First-principles data

When PdZrHfMg (P4mm, No. 99) is calculated with PET-OMAD-S (machine-learned potential), the formation energy is -0.41 eV per atom.
We ran GGA-PBEsol on Pb8Pd7 (P2/m, No. 10) and found that its formation energy is -0.23 eV per atom.
We ran GGA-PBEsol on Nb5TiGe2 (Amm2, No. 38) and found that its formation energy is -0.30 eV per atom.
When Nb2TaMo6 (C2/m) is calculated with GGA-PBEsol, the formation energy is -0.10 eV per atom.